Simulation summary

Compound; Space group; Method; Remark; Mixing energy relative to Cd2AlNO2 and Cd2AlPO2 in the Cmc21 structure [meV/atom]
Cd4Al2PNO4; Cm; DFT-HSE06; doubtful: it includes the strain energy of another functional's geometry; 36.12